DFT results

rhombohedral InAlO3 [R3c] / DFT-r2SCAN / conduction-band effective mass 0.31 mₑ
cubic KSrZrNbO6 [F-43m] / DFT-r2SCAN / conduction-band effective mass 0.51 mₑ
orthorhombic ordered Cd0.2Hg0.4Zn0.4S [Imm2] / PBE+D3(BJ) / conduction-band effective mass 0.09 mₑ
rhombohedral B4PAs2Sb [R3m] / DFT-PBEsol / conduction-band effective mass 0.32 mₑ
Ag6AsPS6 [R3], +2.4% uniaxial strain along [0001] / DFT-r2SCAN / conduction-band effective mass 0.48 mₑ
Mg3Hg3Se5S [Cm], +1% biaxial strain in the (001) plane / DFT-PBE (remark: doubtful: the gap is so narrow that the bands may be inverted) / conduction-band effective mass 0.04 mₑ
LaLuSc2O6 [R32] / DFT (LDA) / conduction-band effective mass 0.67 mₑ
monoclinic Y4AsO4Cl [P2/m], [010] axis strained uniaxially by -0.5% / DFT-PBE / conduction-band effective mass 0.69 mₑ
Ce3SnO8 [P4/mmm] / DFT-PBE / conduction-band effective mass 0.48 mₑ
Ba2BiTaO6 [Fm-3m], on the lattice of Pb2BiTaO6 / DFT-PBE / conduction-band effective mass 0.84 mₑ
monoclinic Al3BN4 [Cm] / DFT-PBEsol / conduction-band effective mass 0.46 mₑ
MnI2, freestanding sheet / DFT-PBEsol (remark: doubtful) / conduction-band effective mass 0.93 mₑ
hexagonal Sc2YAlO6 [P-6m2] / DFT-PBEsol / conduction-band effective mass 0.62 mₑ
B2NP [P-6m2] / DFT (LDA) / conduction-band effective mass 0.27 mₑ
monoclinic NbS2Cl2 [C2/m], [001] axis strained uniaxially by -1.2% / DFT-PBE / conduction-band effective mass 1.04 mₑ
tetragonal MgSn5O6 [P4mm], -0.75% equibiaxial strain in (001) / r²SCAN+rVV10 / conduction-band effective mass 0.37 mₑ
rhombohedral Pb3CdTe4 [R-3m] / DFT-PBEsol (remark: doubtful: the gap is so narrow that the bands may be inverted) / conduction-band effective mass 0.13 mₑ
chalcopyrite CuGaTe2 / DFT (LDA) (remark: doubtful: the gap is so narrow that the bands may be inverted) / conduction-band effective mass 0.03 mₑ
trigonal ordered In0.5Al0.5N [P3m1], with the lattice vectors of GaAlN2 / DFT-PBE / conduction-band effective mass 0.21 mₑ
tetragonal ordered Ba0.5Sr0.5TiO3 [P4/mmm], -2.4% equibiaxial strain in (100) / DFT-PBE / conduction-band effective mass 0.58 mₑ
vacancy-ordered double perovskite Cs2PtI6 / DFT-PBEsol / conduction-band effective mass 0.32 mₑ
triclinic TiSi2GeO8 [P-1], P = 4 GPa / GLLB-SC (remark: doubtful) / conduction-band effective mass 2.15 mₑ
orthorhombic PbCd4Se5 [Imm2] / WC / conduction-band effective mass 0.68 mₑ
calcite-type GaBO3 [R-3c], -2.4% biaxial strain in the (0001) plane / DFT-PBEsol / conduction-band effective mass 0.64 mₑ